Simulation summary

| Formula | Space group | Theory | States at the Fermi level [per eV per atom] |
|---|---|---|---|
| MgNiSn$_{2}$ | Cmmm | DFT (r2SCAN) | 0.32 |
| ScPd$_{2}$Sb | Pmmn | DFT (r2SCAN) | 0.12 |
| Zr6FeCu | I4/mmm | DFT (r2SCAN) | 0.70 |
| Y$_{3}$Cu$_{2}$Au | P4/mmm | DFT (r2SCAN) | 0.53 |